First-principles data

Compound & Space group & Case & Method & Remark & Result \\
\hline
LiAuH2 & R-3m & +1.5% uniaxial strain along [0001] & PET-MAD-S 1.6 (machine-learned potential) & - & volume 10.7 Å³/atom \\
BeZn2CdS4 & P-42m & - & PBEsol & - & static dielectric constant 9.0 \\
CsK3S2 & P-4m2 & - & HSE06 & - & lattice constant a 5.403 Å; lattice constant c 7.644 Å; density 2.339 g/cm³; mean distance to the nearest neighbour 3.288 Å \\
BeO$_{2}$ & Pa$\bar{3}$, no. 205 & - & LMBJ & doubtful & hole mass (harmonic mean over directions) 1.332 m_e \\
TiGeO$_{4}$ & I$\bar{4}$m2, no. 119 & - & AM05 & - & formation energy -2.27 eV/atom \\
NiAu2Zn & P4mm & - & r2SCAN+rVV10 & - & formation energy -0.10 eV/atom \\
Pb$_{3}$Ge$_{7}$ & R3m, no. 160 & - & PET-OMAD-S (machine-learned potential) & - & volume 27.1 Å³/atom \\
ScSn3C3N & Pm & on the lattice of GaSn3C3N & SevenNet-0 (machine-learned potential) & without LO-TO splitting & highest zone-center phonon 731 cm-1 \\
MgNiTh$_{2}$N$_{4}$ & Pmm2, no. 25 & - & r2SCAN & - & density of states within about 0.2 eV of the Fermi level 0.199 states/eV per atom \\
InGa$_{3}$AlSb$_{5}$ & R3m, no. 160 & -1% biaxial strain in the (0001) plane & r2SCAN & without LO-TO splitting & highest zone-center phonon 325 cm-1 \\
Si$_{4}$C$_{3}$Ge & I$\bar{4}$2m, no. 121 & at 5 GPa & HSE06 & - & lattice constant a 4.616 Å; lattice constant c 9.109 Å; density 3.782 g/cm³; mean distance to the nearest neighbour 1.945 Å; shortest distance from Ge to its first shell of neighbours 2.222 Å; longest distance from Ge to its first shell of neighbours 2.222 Å \\
Mn$_{2}$IrSn & F$\bar{4}$3m, no. 216 & - & r2SCAN & not the ground state & density of states within about 0.2 eV of the Fermi level 0.614 states/eV per atom; mean Fermi velocity 3.832 10⁵ m/s; spin polarisation near the Fermi level -43.03 %; largest spin moment on one atom 4.122 μB \\